Simulation summary

NaVO2 in C2/m was studied in GGA-PBE, where its mean V-site bond distance (CN = 4) equals 2.045 angstrom.